DFT results

| Crystal | Case | Theory | E(ε) − E(0) [meV atom⁻¹] | Mean biaxial stress (tension positive) [GPa] |
|---|---|---|---|---|
| 1T-SnSSe | +3% (0001) biaxial strain | SevenNet-l3i5+D3(BJ) (machine-learned potential) | 14.40 | 2.915 |